First-principles data

At the r2SCAN+U level, Ni3Cr(PO4)4 (Pm) shows a 3d-projected electron count per Ni site in the occupied bands of 8.1, a centre of gravity of the occupied Ni 3d states with respect to the Fermi energy of -3.09 eV, a 3d-projected electron count per Cr site in the occupied bands of 3.9, a centre of gravity of the occupied Cr 3d states with respect to the Fermi energy of -3.27 eV, a 3p-projected electron count per P site in the occupied bands of 1.0 and a centre of gravity of the occupied P 3p states with respect to the Fermi energy of -5.54 eV.
According to r²SCAN, GaVTiC (P-3m1) has a 4p-projected electron count per Ga site in the occupied bands of 2.3, a centre of gravity of the occupied Ga 4p states with respect to the Fermi energy of -2.98 eV, a 2p-projected electron count per C site in the occupied bands of 3.3 and a centre of gravity of the occupied C 2p states with respect to the Fermi energy of -4.05 eV.
According to r²SCAN, Pt3Pd4Ti (Immm) has a 3d-projected electron count per Ti site in the occupied bands of 2.7, a centre of gravity of the occupied Ti 3d states with respect to the Fermi energy of -2.99 eV, a 4d-projected electron count per Pd site in the occupied bands of 9.3, a centre of gravity of the occupied Pd 4d states with respect to the Fermi energy of -2.78 eV, a 5d-projected electron count per Pt site in the occupied bands of 8.9 and a centre of gravity of the occupied Pt 5d states with respect to the Fermi energy of -3.52 eV.
At the r2SCAN+U level, Fe2Y2Ba4O11 (Pmc21) shows a 2p-projected electron count per O site in the occupied bands of 5.1 and a VBM-referenced center of mass of the occupied O 2p partial DOS of -2.11 eV.
According to r²SCAN, Rh6Mg2N (Fm-3m) has a 4d-projected electron count per Rh site in the occupied bands of 8.3, a centre of gravity of the occupied Rh 4d states with respect to the Fermi energy of -2.64 eV, a 2p-projected electron count per N site in the occupied bands of 3.9 and a centre of gravity of the occupied N 2p states with respect to the Fermi energy of -7.24 eV.
At the r2SCAN+rVV10 level, C8H13CuN5O7 (P-1) shows a 2p-projected electron count per N site in the occupied bands of 3.5, a VBM-referenced center of mass of the occupied N 2p partial DOS of -5.00 eV, a 1s-projected electron count per H site in the occupied bands of 0.5 and a VBM-referenced center of mass of the occupied H 1s partial DOS of -6.61 eV.
At the r2SCAN+rVV10 level, La5Sb3 (P63/mcm) shows a 5d-projected electron count per La site in the occupied bands of 2.2, a centre of gravity of the occupied La 5d states with respect to the Fermi energy of -1.69 eV, a 4f-projected electron count per La site in the occupied bands of 0.1, a centre of gravity of the occupied La 4f states with respect to the Fermi energy of -1.62 eV, a 5s-projected electron count per Sb site in the occupied bands of 1.5 and a centre of gravity of the occupied Sb 5s states with respect to the Fermi energy of -9.29 eV.
According to r2SCAN+rVV10, Ag2BaGeSe4 (I222) has a 4d-projected electron count per Ag site in the occupied bands of 9.8, a VBM-referenced center of mass of the occupied Ag 4d partial DOS of -4.44 eV, a 5p-projected electron count per Ba site in the occupied bands of 6.0, a VBM-referenced center of mass of the occupied Ba 5p partial DOS of -13.79 eV, a 4s-projected electron count per Ge site in the occupied bands of 1.3 and a VBM-referenced center of mass of the occupied Ge 4s partial DOS of -10.79 eV.